Computed values

When Mo₂SSeTe₂ (space group P3m1, no. 156) is calculated with HSE06+D3(BJ), the formation enthalpy is -0.58 eV/atom.